r²SCAN gives a Zn atom (bonded to 4 O; 3.08 Å from the defect) at an O vacancy (charge 0; the missing O was bonded to 3 Ga; nearest metals Ga at 1.4 Å, Ga at 1.6 Å, Ga at 2.0 Å, Ga at 2.8 Å and Zn at 3.1 Å) in amorphous oxide of Ga and Zn in the atomic ratio 5:1 (remark: not checked against measurements; a learned potential made the glass; with the core hole its sign may differ) an initial-state Zn 1s binding-energy shift (relative to its element's mean in the defect-free film) of 0.42 eV and an initial-state Zn 1s binding-energy shift (relative to the same atom without the defect) of 0.01 eV. LDA predicts that polar orthorhombic (Pca21) Hf0.25Zr0.75O2 with Ca on 6.25% of the cation sites and compensating vacancies on 3.12% of the O sites (stress-free, one quasi-random Zr23Hf7Ca2O62 cell, single domain, axis 1 the long one and 3 along the polarization as counted from fluorite) (remark: not checked against measurements) has an elastic constant C44 of 80 GPa, an elastic constant C55 of 77 GPa and an elastic constant C66 of 107 GPa. r²SCAN+rVV10 predicts that the reaction O-Co(C5H5)* + H2O → O-Co(OH)* + CpH (co-reactant's ligand exchange; following O-H* + CoCp2 → O-Co(C5H5)* + CpH; the grafted Co is bonded to two O of the surface) on hydroxylated monoclinic HfO2(-111), with 2.3 terminal OH and 2.3 bridging OH per nm² (1.31 nm² cell) (remark: this method missed its lab check on barriers; a spin crossing wasn't calculated; the barrier may be largely the molecule's release from another site) has an activation barrier (from the adsorbed state) of 1.11 eV, a transition-state energy (relative to the separated reactants) of -0.24 eV, a reverse barrier (from the adsorbed products) of 0.69 eV and an overall barrier (largest rise from any state to a later one, desorption included) of 1.93 eV. binary-encounter-Bethe (BEB) theory on G0W0 levels//ωB97X-D3(BJ) gives gaseous SnH3(NCO) (name: trihydrido(isocyanato)tin) (remark: this method missed its lab check) a peak total electron-impact ionization cross section of 9.54 Å². HSE06-D3(BJ)//r²SCAN+rVV10 gives the etch step (*O)2SiF2 + CF3(g) → (*O)SiF2• + *OCF3 (CF3• breaking the Si-O back bond, from the O side; once the site has reacted with 1 HF) on am-SiO2 with 4.1 F per nm² of surface (Si site with initial d(Si–F) = 1.56, 1.57 Å and d(Si–O) = 1.60, 1.60 Å, 1.45 nm² supercell) (remark: not checked against measurements; a structure isn't fully relaxed; one patch of a glass that a learned potential made; one site of one small amorphous model; the surface is metastable, as it has a lower form) an adsorption energy before reaction (negative if bound) of -0.22 eV and a reaction energy (from the separated reactants to the product) of 1.13 eV. PBEsol + harmonic transition-state theory on rescaled r²SCAN geometries and vibrations predicts that interstitial helium diffusion in OsAl in Pm-3m (at 1 bar He, assuming a dilute solution and no compound formation) (remark: not checked against measurements) has a log10 of the permeability in atoms/(m s) (100 °C) of -57.0, a log10 of the permeability in atoms/(m s) (400 °C) of -24.2 and a log10 of the permeability in atoms/(m s) (800 °C) of -9.0. HSE predicts that interstitial H in amorphous In2O3 (in cells of 150 atoms) (150-atom sample no. 1, Fermi level at the conduction band minimum, against ½H2) (remark: a learned potential made the glass; the activation energy is too high, to judge by measurements on In-Ga-Zn oxides) has a lowest formation energy plus long-range migration barrier (charge +1) of -0.47 eV. LAK on r²SCAN geometries gives an O atom (bonded to 4 Zn; 2.99 Å from the defect) at an O vacancy with one H 4.2 Å away (charge -1; as H on metal; the missing O was bonded to 4 Zn; the metals nearest to the vacant site are Zn at 1.5 Å, Zn at 1.7 Å, In at 2.1 Å, Zn at 2.7 Å and Zn at 3.3 Å) in amorphous oxide with a metal composition of In:Ga:Zn = 1:1:4 (remark: such values missed their lab check; a learned potential made the glass; it may ionize in a larger cell; metals trap two of the electrons, and in HSE06 such forms are almost never as stable as charge +1) a quadrupole coupling C_Q of ¹⁷O of -2.14 MHz.